DFT results

Crystal	Space group	Case	Method	Remark	γ$_{surf}$ [J/m^2]
KNi2Se2	I4/mmm	(100) surface, 7.7 Å film	r²SCAN	-	0.40
FeNi3B2	Fmm2	(110) surface, 3.6 Å film	PBEsol	not the ground state	2.65